First-principles data

r2SCAN+U run on NaAg3PbNiO6 (P312) finished: calculated direct gap Eg^dir = 0.90 eV
Boltzmann equation in the hybrid HSE06 run on Ba2Sc2SnS6 (P-1), temperature: 300 finished: mean relative phonon linewidth at 300 K (HSE06) = 9.2 %
r²SCAN run on Ca2Pd6B (Fm-3m, no. 225) finished: calculated band gap = 0.00 eV
r²SCAN run on Mg3BN3 (P4/mmm) finished: lattice contribution to the thermal conductivity along a at 300 K (Boltzmann transport, r2SCAN functional) = 17.41 W m-1 K-1, lattice contribution to the thermal conductivity along b at 300 K (Boltzmann transport, r2SCAN meta-GGA) = 17.41 W m-1 K-1, κL,c(300 K) from DFT (r2SCAN) + phonon BTE = 10.49 W m-1 K-1, phonon mean free path at which the normalized cumulative κL reaches 0.5 (BTE with r2SCAN, T = 300 K) = 14.0 nm, directionally averaged lattice thermal conductivity κl at 300 K for a monoisotopic composition (Peierls–Boltzmann equation, r2SCAN) = 15.59 W m-1 K-1, τ_4ph⁻¹/τ_tot⁻¹ for heat-carrying modes (r2SCAN-BTE, T = 300 K) = 16.6 %
GGA-PBEsol run on LiRu7Rh4 (P-6m2, no. 187) finished: E_f = -0.01 eV/atom
r2SCAN+U run on SrTa2V2O11 (Cc, no. 9) finished: compression modulus = 65 GPa
r²SCAN run on Mg2GeTa2O9 (R3c), (11-20) surface finished: surface energy per unit area = 1.13 J/m²
Meep, on r2SCAN with the gap of HSE06 run on BaZrN2 (P4/nmm), gap: HSE06, wavelength: 193, period: 100, width: 30, height: 150 finished: wire grid polarizer contrast ratio at 193 nm = 35.8 dB, WGP transmission T (λ = 193 nm) = 25 %
LDA run on Hf2Ti2N3Cl2 (P-3m1, no. 164) finished: elastic shear modulus = 42 GPa, elastic modulus = 109 GPa
r²SCAN run on Sc2BiSe (10-14) surface (R-3m, no. 166) finished: surface energy per unit area = 0.45 J/m²
r2SCAN+rVV10 run on InS (R3m) finished: volumetric mass density = 4.63 g/cm³, energy above the convex hull of competing phases = 14 meV/atom, E_coh = 3.55 eV/atom; vs lab value: InS (Pnnm): density = 5.18 g/cm³
r²SCAN run on ordered Ge0.25Si0.75C (Pmn2_1, no. 31), temperature: 300 finished: κL,c(300 K) from DFT (r2SCAN) + phonon BTE = 206.96 W m-1 K-1